[PBE] lithium niobite (LiNbO₂), (112̄0) surface, 5.7 Å thick (remark: doubtful: it includes the strain energy of another functional's geometry): specific surface energy = 2.18 J m-2